Simulation summary

r2SCAN ΔSCF run on low-density amorphous InGaZnO4 (5.53 g/cm³), In atom (with a share of the trapped electrons; neighbours O at 2.22, 2.28, 2.34, 2.40 and 2.43 Å; nearest metal In at 3.03 Å; 2.95 Å from the defect) at interstitial H (charge -1; as a hydroxyl; nearest metals In at 2.6 Å, In at 2.7 Å, In at 2.9 Å, Ga at 3.1 Å and In at 3.3 Å) (remark: not checked against measurements; a learned potential made the glass; metals trap two of the electrons, and in HSE06 such forms are almost never as stable as charge +1; without the cell's charged background, about 0.2 eV higher per unit of positive charge) finished: indium 3d core-level binding energy minus its mean value in the film without defects = -0.39 eV